Computed values

Calculations on a N-on-O substitution paired with a Sr-on-Hf substitution in monoclinic hafnium oxide (P2_1/c) (charge +2, spin 1/2, on the O site with 3 Hf at a mean 2.08 Å, about C1 symmetry, nucleus: Hf with 7 O at 2.02 to 2.24 Å and 1 N at 2.56 Å, 2.56 Å from the atom with the most spin) with DD-PBE0 on HSE06 geometries yield an atomic spin population (Voronoi partitioning) of 0.002 electrons.